Computed values

the Bethe-Salpeter equation (on r²SCAN's bands) gives CaO (P6₃/mmc) a BSE binding energy of the lowest singlet exciton of 0.737 eV, an E(first bright exciton) − E(S1) of 144 meV, an energy of the first non-dark singlet exciton relative to the lowest singlet of 144 meV, a total oscillator strength per unit volume of the lowest-energy bright exciton of 1.76 per nm³, a f_osc (first bright exciton, optimal polarization) of 5.3 per nm³ and a singlet–triplet energy gap ΔEST of 40.0 meV.
r²SCAN, for the best-conducting or the mean polarisation gives Mg₂PtGe (P6₃/mmc) an energy of the lowest-lying plasmon mode for the most conducting or the mean polarization of 15.06 eV.
r²SCAN, of the electrons alone, at long wavelengths gives olivine-type Lu₂ZnS₄ a refr. index of 2.372 and a birefringence magnitude of 0.016.
HSE06 gives CsTlSe (P3m1) a calculated band gap of 2.07 eV.
r2SCAN gives ThMn2AlSi2 (Cmmm) an rms electron velocity at the Fermi level of 3.09 10⁵ m/s and a majority-minus-minority spin difference in the squared Drude plasma frequency Δ(ω_p²) of 0.0 eV².
DD-r²SCANH with spin-orbit coupling predicts that Li2CeBr2Cl4 (C2/m) has a calculated band gap of 2.99 eV.
r²SCAN+rVV10 predicts that cinnabar (HgS) (P3₁21) has a frequency of the lowest Γ-point optical mode of 37 cm⁻¹ and a highest zone-centre phonon wavenumber with the longitudinal-optical (LO) correction of 358 cm⁻¹.
HSE06 gives K₂ZrS₂F₂ (C2/m) a calculated band gap of 2.63 eV.